Simulation summary

tetragonal MnCo$_2$ in I4/mmm, no. 139 / r²SCAN / states at Fermi level 0.339 per eV per atom